Simulation summary

Crystal; Symmetry; Case; Theory; Remark; Result
N on O's site in amorphous In-Ga-Zn oxide (In:Ga:Zn = 2:1:3); -; at an O site originally bonded to Zn at 1.98 Å, Zn at 2.08 Å, In at 2.17 Å, In at 2.22 Å; HSE06 (relaxed in HSE06); "a learned potential made the glass; not checked against measurements, and a related check on crystals missed; one site in one model"; "transition level ε(1+/0) measured down from the CBM 0.94 eV; transition level ε(0/1-) measured down from the CBM 0.75 eV; transition level ε(1+/1-) measured from the VBM 1.44 eV; transition level ε(1+/0) measured from the VBM 1.34 eV; transition level ε(0/1-) measured from the VBM 1.54 eV"
WOI4_ads → WOI3_ads + I_ads on silicon-terminated tetragonal WSi2(112); -; -; harmonic transition-state theory on RPBE//rev-vdW-DF2; the surface itself rearranges; "lg(k_fwd/s⁻¹) at 200 °C 10.7; lg(k_fwd/s⁻¹) at 300 °C 11.0; lg(k_fwd/s⁻¹) at 400 °C 11.2; log10(k_rev/s⁻¹) at 300 °C, per site at unit coverages 3.6; log10 of the reactive sticking probability at 300 °C 0.0"
gaseous BMeBr2; -; name: dibromo(methyl)borane; binary-encounter-Bethe (BEB) theory on Hartree-Fock orbitals with an ωB97M-V threshold; not checked against measurements; "total ionisation cross section σ_ion for 12 eV electrons 0.354 Å²; total ionisation cross section σ_ion for 15 eV electrons 1.92 Å²; total ionisation cross section σ_ion for 20 eV electrons 4.98 Å²; total ionisation cross section σ_ion for 30 eV electrons 8.91 Å²; total ionisation cross section σ_ion for 50 eV electrons 11.8 Å²; total ionisation cross section σ_ion for 70 eV electrons 12.2 Å²"
gaseous Co(MeCp)2; -; -; ωB97M-V//PBE0-D3(BJ); a ground state's spin is unsure; spin multiplicity of the lowest-energy spin state 2
amorphous SiO2 film surface with an areal OH density of 4.1/nm²; -; "reaction O-H* + HfCp2Me2 → O-Hf(C5H5)2Me* + CH4 (HfCp2Me2 = bis(cyclopentadienyl)dimethylhafnium) at a full inhibitor layer of acetic acid (bound by AcOH + OH* → C2H3O2* + H2O; 3.4 per nm²), A = 1.45 nm², P = 10 Pa"; transition-state theory on r²SCAN+rVV10; "not checked against measurements; one patch of a glass that a learned potential made; the slab has a lower form; with estimated vibrations"; "log10 of the attempt frequency for reaction from the adsorbed state in s⁻¹ at 250 °C 12.1; base-10 logarithm of the unimolecular rate constant from the adsorbed state in s⁻¹ at 250 °C -3.0"
tetragonal (P42/nmc) phase of HfO2 doped with Cr on 6.25% of cation sites, with 1.56% of the O sites vacant for charge compensation; -; 0 GPa, Hf30Cr2O63 quasirandom supercell, single configuration; DFT-LDA; "the same calculation in r2SCAN+rVV10 missed its lab check; the tetragonal cell is distorted, and is tetragonal only on average; functionals disagree widely"; "mean strain-clamped static permittivity, electronic plus ionic 38.1; ε_min^S (static, smallest principal value) 18.4; intermediate principal value of the clamped static dielectric tensor 40.4; highest principal component of the static clamped-strain permittivity 55.6"
H-free amorphous silicon oxycarbide with 9 at.% C (Si42C10O64 model); -; reaction Si-C + H2 → Si-H + H-C of one molecule with one Si-C bond, single typical site, bond length 1.89 Å, target Si coordination: 3 O and 1 C, leaving C coordination: 4 Si, angles to the bond at C: 107°, 114°, 117°; transition-state theory on r²SCAN+rVV10; "not checked against measurements; the glass is a bond-switching model; other bonds change too; no tunnelling or back reaction"; "lg A at 25 °C (prefactor A in s⁻¹, incl. ZPVE contribution) 8.9; log10 of the rate constant in s⁻¹ from the pre-reaction complex at 400 °C -15.3; log10 of the reaction rate per bond in s⁻¹ at 400 °C, in equilibrium with the gas at 1 bar -17.4; lg A at 400 °C (prefactor A in s⁻¹, incl. ZPVE contribution) 9.0; log10 of the rate constant in s⁻¹ from the pre-reaction complex at 900 °C -5.1; log10 of the reaction rate per bond in s⁻¹ at 900 °C, in equilibrium with the gas at 1 bar -7.3"
shorted FeCAP made of (001)-oriented Pca21 ZrO2 and (0001)-oriented, tungsten-terminated WN electrodes; -; monodomain ferroelectric 8 cation layers thick, NiAs-phase WN strained to be commensurate with it, sharp interfaces, zero of polarization at cubic fluorite; r²SCAN+rVV10; "not checked against measurements; the electrode is strained by up to 6.8%"; through-thickness electric field in the film (positive along P, negative against it) -0.1 MV/cm
cyclic C(CH2CH3)CH2CH2CHCH adsorbed on the Ru(0001) surface; -; -; optB88-vdW//rev-vdW-DF2; the same calculation in rev-vdW-DF2 missed its lab check; formation energy (reference species: CH4(g), H2(g)) 4.55 eV
aqueous cleavage of the Ti-N bond of Ti(OOH)(OH)2-NHTi(OH)3 (a cluster model of titanium nitride in peroxide) by HF2⁻; -; 3 added explicit waters, c(etchant) = 1 mol/L, via initial addition of the new group to the metal; LC-ωPBE-D3(BJ)/SMD//B3LYP-D4; "this method missed its lab check; includes the metal's uptake of water; the metal may hold too few waters; forms with a further bridge, which can be much lower, were left out"; "complexation free energy at 25 °C (reactant complex minus separated reactants) 12.7 kJ/mol; free energy of TS1 (Ti–F formation with H transfer) relative to the isolated reactants at 25 °C 30.2 kJ/mol; ΔG for forming the first intermediate, with the bond unbroken and a new non-water ligand on the metal, from the separate reactants at 25 °C -20.3 kJ/mol; Gibbs free energy of TS2 (Ti–F bond formation) relative to the separated reactants at 25 °C -0.5 kJ/mol; free energy of intermediate 2, with the bond unbroken and a new non-aqua ligand on the metal centre, relative to the isolated reactants at 25 °C -52.7 kJ/mol; Gibbs free energy of TS3 (Ti-N bond cleavage) relative to the separated reactants at 25 °C -27.6 kJ/mol"
zinc-blende AlAs; F-43m; interstitial Zn, charge +2, no free-carrier scattering, 1e20 defects/cm³; r²SCAN + T-matrix and Boltzmann transport; "this method missed its lab check on dopants that give free carriers; the defect's scattering is probably a little low"; "phononic thermal conductivity kph at 200 K 52.5 W/m·K; phononic thermal conductivity kph at 400 K 30.4 W/m·K; phononic thermal conductivity kph at 600 K 22.1 W/m·K"
amorphous HfO2 with 6.7×10¹⁴ F atoms/cm²; -; reaction HfH3* + F* + H2(g) → HfH4* + HF(g) at a top Hf atom (originally bonded to 5 F and 1 O), in-plane supercell area: 1.19 nm2; rev-vdW-DF2//r²SCAN+rVV10; "not checked against measurements; one patch of a glass that a learned potential made; the surface is metastable, as it has a lower form"; energy of reaction for ligand uptake 2.08 eV
the gas-phase ion-pair formation e⁻ + GaMe(OH)2 → Ga(OH)2⁻ + CH3⁺ + e⁻; -; -; PBE0-D3(BJ)//ωB97X-D3(BJ); not checked against measurements; Eth (thermochemical, 0 K) 11.18 eV
dissociation of adsorbed CH4 into adsorbed CH3 and an adsorbed H atom on Si-terminated MnP-type RhSi(011) (axes b < a < c); -; -; rev-vdW-DF2; not checked against measurements; surface reaction energy ΔE, each adsorbate in its own cell -0.31 eV
bixbyite In2O3; Ia-3; interstitial O, charge +2; r2SCAN meta-GGA; such values missed their lab check; "O 1s binding energy shift relative to defect-free bulk in the initial-state approximation (single atom 3.1 Å from the defect centre) 0.85 eV; O 1s binding energy shift relative to defect-free bulk in the initial-state approximation (single atom 3.4 Å from the defect centre) 0.70 eV; O 1s binding energy shift relative to defect-free bulk in the initial-state approximation (single atom 3.5 Å from the defect centre) 0.80 eV; O 1s binding energy shift relative to defect-free bulk in the initial-state approximation (single atom 3.6 Å from the defect centre) 0.91 eV; O 1s binding energy shift relative to defect-free bulk in the initial-state approximation (single atom 4.1 Å from the defect centre) 1.07 eV"
overlayer of Al2O3 on (001)-oriented GaAs terminated by gallium atoms; -; "Al atom (bonded to 5 O at 1.75 to 1.96 Å; 5.5 Å into the amorphous Al2O3 from the interface) in a stack"; r²SCAN ΔSCF on HSE06 geometries; "atoms' shifts narrowly missed their lab check; one small model of the interface; the frozen core made Al's shifts 12% off in test molecules"; core-level shift (CLS) of Al 2p from its mean binding energy at interior sites of the amorphous Al2O3 -0.48 eV
rutile cell of 8 TiO2 formula units with 2 Ti replaced with La and 1 O atom removed; -; most stable candidate in the search, +2% biaxially strained (110) layer with P1 symmetry; r²SCAN+rVV10; "not checked against measurements; the rutile cell is partly reconstructed; for one orientation of the dopants"; calculated band-gap energy 2.96 eV
amorphous In-Ga-O with In:Ga = 2:1; -; O atom (bonded to 2 In and 2 Ga at 1.91 to 2.26 Å), pristine, quenched model 1; LAK on r²SCAN geometries; "such values missed their lab check; a learned potential made the glass"; ¹⁷O QCC (C_Q) 2.32 MHz
amorphous InGaZnO4 quenched at 3 K/ps; -; "O atom (bonded to 3 In and 1 Zn; 3.98 Å from the defect) at interstitial H (charge -1; as H on metal; nearest metals In at 1.9 Å, In at 2.0 Å, Ga at 2.7 Å, Ga at 2.8 Å and Zn at 3.0 Å)"; HSE06 on r²SCAN geometries; "such values missed their lab check; a learned potential made the glass; usually not the lowest form at this charge"; ¹⁷O QCC (C_Q) -2.76 MHz
free pair of neutral nickel and tungsten atoms; -; most stable electronic state found; scalar-relativistic r²SCAN; -; "energy of the highest occupied orbital at an internuclear distance of 1.4 Å -4.24 eV; energy of the highest occupied orbital at an internuclear distance of 1.5 Å -4.13 eV; energy of the highest occupied orbital at an internuclear distance of 1.6 Å -4.07 eV; energy of the highest occupied orbital at an internuclear distance of 1.8 Å -4.00 eV; energy of the highest occupied orbital at an internuclear distance of 2 Å -4.00 eV"
gas-phase reaction OCHNCO → NHCO + CO; -; -; transition-state theory on ωB97M(2)//PBE0-D3(BJ) with Lindemann falloff; the same calculation in ωB97M-V missed its lab check on main-group rates; log10(k_uni/s⁻¹) at 300 °C, 100 Pa N2 buffer gas -7.0
electron-impact dissociative attachment of RhI(CO)2 gas forming Rh(CO)2 and I⁻; -; -; PBE0-D3(BJ)//ωB97X-D3(BJ); not checked against measurements; Eth (thermochemical, 0 K) -0.30 eV
Sn-doped rutile TiO2 (1 Sn replacing Ti in 8 formula units); -; pseudomorphic (110) layer, equibiaxial strain 0%, crystal symmetry C2/m; r²SCAN+rVV10; not checked against measurements; "strain energy relative to the unstrained cell 0.0 meV per formula unit; mean biaxial stress (negative if compressive) 0.0 GPa"
an O vacancy in amorphous In-Ga oxide (In:Ga = 3:1); -; 180-atom sample no. 3; HISS + transition-state theory with r²SCAN prefactors; "a learned potential made the glass; not checked against measurements"; "defect diffusivity at 100 °C in charge state +2, as log10(D in cm²/s) -19.7; defect diffusivity at 200 °C in charge state +2, as log10(D in cm²/s) -15.6; defect diffusivity at 300 °C in charge state +2, as log10(D in cm²/s) -13.0; defect diffusivity at 400 °C in charge state +2, as log10(D in cm²/s) -11.2"
bare rutile SnO2(110); -; reaction MoO2Cl2 → MoO2Cl* + Cl* (dissociative adsorption), 1.29 nm² cell; r²SCAN+rVV10; "not checked against measurements; sensitive to the slab's thickness"; "precursor-state adsorption energy before reaction (negative = bound) -2.04 eV; E_rxn (product vs. separated reactants) -2.43 eV; product energy referenced to the separated reactants, at the energetically preferred site found -3.40 eV"
the reaction CH3C(O)O* → CH2C(O)O* + H* on Ir(211); -; -; r²SCAN+rVV10//rev-vdW-DF2; not checked against measurements; surface reaction energy ΔE, each adsorbate in its own cell 0.15 eV
dissociation of adsorbed SiH2F into adsorbed SiH2 and an adsorbed F atom on Si-terminated PtSi(011) (axes b < a < c); -; -; rev-vdW-DF2; not checked against measurements; surface reaction energy ΔE, each adsorbate in its own cell -0.36 eV
single Pt atom on unsupported pristine trigonal-prismatic (1H) monolayer MoS2 at 4% equibiaxial tensile strain; -; as adsorbed, periodic sheet model with 81 atoms; r²SCAN+rVV10; -; "E_HOMO vs. vacuum level on the side with the atom -5.68 eV; energy of the lowest unoccupied state referenced to the atom-side vacuum level -4.86 eV"
*SiHN(C(CH3)(NCH3))(CH3) → *Me-amd + *SiH on CoSi(100) (Co/Si-term.); -; Me-amd: N,N'-dimethylacetamidinate; optB88-vdW//rev-vdW-DF2; not checked against measurements; surface reaction energy ΔE, each adsorbate in its own cell -0.23 eV
Si on the Al site at the 180° domain boundary on the (21-30) plane in wurtzite AlN; -; kinked IDB* (one kink per 2½ cells) advancing by kink motion, +2% biaxial strain in the plane normal to the polar axis, defect charge +1, wall area per defect 82 Å²; HSE06 on r²SCAN+rVV10 geometries; "not checked against measurements; uncorrected for its images' field, which can attract the wall"; "barrier to the wall stepping through the defect in the more favourable direction 1.423 eV; harder-direction activation barrier for a domain-wall step across the defect 1.423 eV; overall migration barrier of the domain wall past the defect in the easier direction 1.447 eV; overall barrier to wall passage through the defect, higher-barrier direction 1.507 eV"
gas-phase ion-pair formation e⁻ + Hf(MeCp)2(OMe) → Hf(MeCp)2⁺ + OCH3⁻ + e⁻; -; -; r²SCAN-D4//ωB97X-D3(BJ); not checked against measurements; Eth (thermochemical, 0 K) 8.74 eV
Ir3Si4; Pnma; -; RPBE//rev-vdW-DF2; -; heat of formation at 298 K from harmonic phonons -0.642 eV per atom